{"compound": "palladium germanide (PdGe64)", "space_group": "R-3m, No. 166", "method": "r2SCAN", "magnetization M [Bohr magnetons per atom]": 0.00}
{"compound": "Sr11PdTa8O32", "space_group": "P2", "method": "HSE06", "magnetization M [Bohr magnetons per atom]": 0.00}
{"compound": "intermetallic ScMgFe2Ir4", "space_group": "P4/mmm, No. 123", "method": "r2SCAN", "magnetization M [Bohr magnetons per atom]": 1.13}
{"compound": "intermetallic NaLa4Pd15", "space_group": "R3m, No. 160", "method": "r2SCAN", "magnetization M [Bohr magnetons per atom]": 0.00}